We ran RPBE//rev-vdW-DF2 on the reaction SiN(CH3)2* → N(CH3)2* + Si* on Ru/Si-terminated CsCl-type RuSi(110) precovered with 14.4 Si per nm² (0.97 nm² cell) (remark: the surface itself rearranges) and found that its E$_a$ from the adsorbed reactant is 0.82 eV and its ΔE$_a$,app (covered − clean), with gas-phase reference states is 0.14 eV.
We ran rev-vdW-DF2 on the Cu(dmap)2* to Cu(CH$_3$N(CH$_3$)CH$_2$CH(CH$_2$)O)(dmap)* + H* step on Al-terminated θ-CuAl$_2$(001) at a C$_2$H$_5$ precoverage of 2.7 per nm² (1.83 nm² cell, dmap: 1-dimethylamino-2-propoxide) (remark: this method missed its lab check on clean surfaces' barriers; the surface itself rearranges; an adsorbed state may be short-lived) and found that its E$_a$ from the adsorbed reactant is 1.55 eV.
We ran r2SCAN+rVV10//rev-vdW-DF2 on the H-elimination step cyclo[CCH(O)CH$_2$CH$_2$CCHCHCH$_2$]* → cyclo[CCH(O)CH$_2$CH$_2$CCHCHCH]* + H* on an Rh(100) slab (remark: the same calculation in rev-vdW-DF2 missed its lab check) and found that its E$_a$ from the adsorbed reactant is 0.54 eV.
When Cl loss from SiH$_2$Cl$_2$* to give SiH$_2$Cl* and Cl* on the Si-terminated (111) facet of NiSi$_2$ already carrying 15.6 Ni adatoms per nm² (1.15 nm² surface supercell) is calculated with r2SCAN+rVV10//rev-vdW-DF2 (remark: the same calculation in rev-vdW-DF2 missed its lab check on clean surfaces' barriers; an adsorbed state may be short-lived; it may split as it lands), the E$_a$ from the adsorbed reactant is 0.18 eV.
When SiClI$_2$* → SiI$_2$* + Cl* on the Mo/Si-terminated (110) surface of tetragonal MoSi$_2$ is calculated with optB88-vdW//rev-vdW-DF2 (remark: the same calculation in rev-vdW-DF2 missed its lab check), the E$_a$ from the adsorbed reactant is 0.49 eV.
We ran rev-vdW-DF2 on MoN(PF$_3$)$_2$_ads → MoN(PF$_3$)_ads + PF$_3$_ads on Mo$_2$N(001) (β phase, Mo/N surface termination) (remark: this method missed its lab check; the barrier may be too low, as DFT didn't follow the whole path; an earlier saddle may be higher) and found that its E$_a$ from the adsorbed reactant is 0.84 eV.
When the reaction SiH2Cl2* → SiHCl2* + H* on Si-terminated IrSi(011) (axes b < a < c) precovered with 2.5 CH2CHCH2 per nm² (1.57 nm² cell) is calculated with optB88-vdW//rev-vdW-DF2 (remark: the same calculation in rev-vdW-DF2 missed its lab check on clean surfaces' barriers), the E$_a$ from the adsorbed reactant is 0.79 eV, the activation barrier for the back reaction starting from separately adsorbed products is 2.04 eV, the transition-state energy relative to the gas-phase reactant is 0.30 eV and the ΔE$_a$,app (covered − clean), with gas-phase reference states is 0.70 eV.
When the reaction Zr(N(CH3)2)3* → Zr(N(CH3)2)2* + N(CH3)2* on Al-terminated D023-ZrAl3(110) is calculated with optB88-vdW//rev-vdW-DF2 (remark: the same calculation in rev-vdW-DF2 missed its lab check), the E$_a$ from the adsorbed reactant is 0.92 eV.